Q: What does r2SCAN meta-GGA give for TaCr8 in I4/mmm (+1.12% shear strain between [100] and [001])?
A: The avg. NN distance rNN is 2.406 Å, the minimum first-shell distance around Ta is 2.570 Å and the d_max from Ta to its first coordination shell is 2.931 Å.

Task: estimate the GGA-PBEsol result for HfAl2F8 in C2/m (constrained to the HfGa2F8 lattice) (remark: doubtful).
Answer: avg. NN distance rNN 1.952 Å

Task: estimate the r2SCAN meta-GGA result for Rb2AuNiF6 in Fm-3m (constrained to the Rb2AgNiF6 lattice).
Answer: avg. NN distance rNN 2.182 Å and ⟨dNN⟩ (Au site, 6-fold coordination) 2.263 Å

Task: estimate the rev-vdW-DF2 result for a 2D sheet of ordered SnSe0.5Te0.5.
Answer: avg. NN distance rNN 2.864 Å, geometric thickness (center to center of the outermost atoms) 9.205 Å, a-axis length 4.373 Å, b 4.503 Å and average distance from the Sn site to the atoms in its nearest-neighbour shell 2.890 Å

Q: What does r2SCAN meta-GGA give for Sr2Cu3GaSn4 in P-4m2 (constrained to the Sr2Ag3GaSn4 lattice)?
A: The avg. NN distance rNN is 2.938 Å and the average distance from the Cu site to the atoms in its nearest-neighbour shell is 2.805 Å.

Task: estimate the r2SCAN meta-GGA result for Ca2Co2SiN in Immm (-1.5% biaxial strain in (010), no Poisson relaxation).
Answer: avg. NN distance rNN 2.064 Å, minimum first-shell distance around Si 2.232 Å and d_max from Si to its first coordination shell 2.232 Å

Task: estimate the r2SCAN meta-GGA result for Re3Pt12Cu in P4/mmm (applied [001]–[100] shear of +3%).
Answer: avg. NN distance rNN 2.710 Å, minimum first-shell distance around Pt 2.680 Å and d_max from Pt to its first coordination shell 2.880 Å

Task: estimate the r2SCAN meta-GGA result for CsRb3Pb2Sb4 in Amm2 (on the lattice of CsRb3Pt2Sb4).
Answer: avg. NN distance rNN 3.149 Å and ⟨dNN⟩ (Pb site, 4-fold coordination) 3.154 Å